Calculated properties

Si(111) surface with each topmost Si atom bonded to one H atom, etch step (*Si)Si(OH)3 + HF(g) → *SiH + SiF(OH)3(g) (HF breaking the last Si-Si back bond), 1.15 nm² supercell by HSE06-D3(BJ)//r2SCAN+rVV10 with a ωB97M-V cluster correction (remark: not checked against measurements) → binding energy of the reactant to the surface (negative if bound) -0.51 eV, ΔE (separated reactants → separated products) -1.28 eV, relative energy of the adsorbed product state (separated reactants = 0) -1.55 eV, desorption energy E_des of the volatile product 0.27 eV
hydroxylated α-quartz SiO₂(0001) (9.7 geminal silanols/nm²), etch step (*O)2SiF2 + SF4(g) → (*O)SiF3 + *OSF3 (SF4 breaking the Si-O back bond), 1.44 nm² supercell by HSE06-D3(BJ)//r2SCAN+rVV10 (remark: not checked against measurements) → binding energy of the reactant to the surface (negative if bound) -0.49 eV, reaction energy from separated reactants to product 1.64 eV, reaction energy from separated reactants to product at the most favorable site found 1.38 eV